Simulation summary

NiVF6 (P-1) was studied in HSE06, where its high-frequency relative permittivity equals 2.66, its index of refraction (n) equals 1.63, its n$_{max}$ − n$_{min}$ equals 0.028, its normal-incidence reflectance below the band gap equals 0.057 and its high-frequency polarizability α$_∞$ equals 8.16 Å³ per formula unit.

CdZnS$_2$ (Cm) was studied in HSE06, where its high-frequency relative permittivity equals 5.19, its index of refraction (n) equals 2.28, its n$_{max}$ − n$_{min}$ equals 0.021, its normal-incidence reflectance below the band gap equals 0.152 and its high-frequency polarizability α$_∞$ equals 12.4 Å³ per formula unit.

Within HSE06, Sr2Mg2P3 (C2/m) is found to have a high-frequency relative permittivity of 7.28, an index of refraction (n) of 2.70, a n$_{max}$ − n$_{min}$ of 0.101, a normal-incidence reflectance below the band gap of 0.211 and a high-frequency polarizability α$_∞$ of 27.2 Å³ per formula unit.

Within HSE06, NiGaTeO$_6$ (P$\bar{3}$1c) is found to have a high-frequency relative permittivity of 12.7, an index of refraction (n) of 3.57, a n$_{max}$ − n$_{min}$ of 2.169, a normal-incidence reflectance below the band gap of 0.316 and a high-frequency polarizability α$_∞$ of 18.2 Å³ per formula unit.

Ag2Zn(SCN)4 (C2/c) was studied in r2SCAN, where its high-frequency relative permittivity equals 3.38, its lattice contribution to the permittivity ε$_{latt}$ equals 1.57, its index of refraction (n) equals 1.84, its n$_{max}$ − n$_{min}$ equals 0.245, its normal-incidence reflectance below the band gap equals 0.087 and its high-frequency polarizability α$_∞$ equals 32.0 Å³ per formula unit.

Within r2SCAN, SrGe2O5 (C2/c) is found to have a high-frequency relative permittivity of 3.58, a lattice contribution to the permittivity ε$_{latt}$ of 8.60, an index of refraction (n) of 1.89, a n$_{max}$ − n$_{min}$ of 0.052, a normal-incidence reflectance below the band gap of 0.095 and a high-frequency polarizability α$_∞$ of 10.6 Å³ per formula unit.

MgGaAlTe$_4$ (I$\bar{4}$) was studied in HSE06, where its high-frequency relative permittivity equals 6.90, its index of refraction (n) equals 2.63, its n$_{max}$ − n$_{min}$ equals 0.050, its normal-incidence reflectance below the band gap equals 0.201 and its high-frequency polarizability α$_∞$ equals 35.5 Å³ per formula unit.

Sr$_2$LaNbN$_4$ (Pmn2$_1$) was studied in HSE06, where its high-frequency relative permittivity equals 5.16, its index of refraction (n) equals 2.27, its n$_{max}$ − n$_{min}$ equals 0.131, its normal-incidence reflectance below the band gap equals 0.151 and its high-frequency polarizability α$_∞$ equals 21.6 Å³ per formula unit.

Within r2SCAN, NaNd$_3$GeS$_7$ (P6$_3$) is found to have a high-frequency relative permittivity of 6.48, a lattice contribution to the permittivity ε$_{latt}$ of 8.94, an index of refraction (n) of 2.54, a n$_{max}$ − n$_{min}$ of 0.031, a normal-incidence reflectance below the band gap of 0.190 and a high-frequency polarizability α$_∞$ of 41.3 Å³ per formula unit.

Within HSE06, Ni2Si(P2O7)2 (C2/c) is found to have a high-frequency relative permittivity of 2.65, an index of refraction (n) of 1.63, a n$_{max}$ − n$_{min}$ of 0.022, a normal-incidence reflectance below the band gap of 0.057 and a high-frequency polarizability α$_∞$ of 20.9 Å³ per formula unit.

TlCr$_3$S$_5$ (C2/m) was studied in HSE06, where its high-frequency relative permittivity equals 8.71, its index of refraction (n) equals 2.95, its n$_{max}$ − n$_{min}$ equals 0.218, its normal-incidence reflectance below the band gap equals 0.244 and its high-frequency polarizability α$_∞$ equals 29.7 Å³ per formula unit.

Within HSE06, SrNiC$_2$ (Amm2) is found to have a high-frequency relative permittivity of 8.71, an index of refraction (n) of 2.95, a n$_{max}$ − n$_{min}$ of 0.795, a normal-incidence reflectance below the band gap of 0.244 and a high-frequency polarizability α$_∞$ of 9.64 Å³ per formula unit.